Simulation summary

crystal & case & method & remark & result \\
\hline
interstitial O near the interface of amorphous HfO2 on amorphous InGaZn4O7 & 0.1 Å into the amorphous HfO2 from interface 2, bonded to 1 O at charge +2, bonded to 2 Hf + 1 In at charge -2 & HISS & one site in one model; a metastable level in HSE06; the defect moves or rebonds away from this site; not converged with the cell's size; its depth differs with its charge; the same calculation in HSE06 missed its lab check & thermodynamic transition level ε(-1/-2) relative to the valence band maximum of amorphous InGaZn$_4$O$_7$ 1.28 eV \\
N_O with added H near the a-Al$_2$O$_3$/a-InGaZn$_4$O$_7$ interface & 6.4 Å from interface 1 on the amorphous InGaZn$_4$O$_7$ side & TASK & one site in one model; the glass itself may hold the carrier; includes a wider rearrangement of the stack; the same calculation in HSE06 missed its lab check & thermodynamic transition level ε(+5/+3) relative to the valence band maximum of amorphous InGaZn$_4$O$_7$ 0.04 eV; thermodynamic transition level ε(+3/0) relative to the valence band maximum of amorphous InGaZn$_4$O$_7$ 0.22 eV \\